DFT results

BaAg2HfSe4 (I222) was studied in r²SCAN, where its effective mass of electrons equals 0.63 m_0.

P2S3 (Pnma) was studied in rev-vdW-DF2, where its effective mass of electrons equals 0.34 m_0.